Computed values

We ran DFT (LDA) on In₄P₃Sb (space group Pmm2, No. 25) and found that its volume is 27.0 Å³/atom.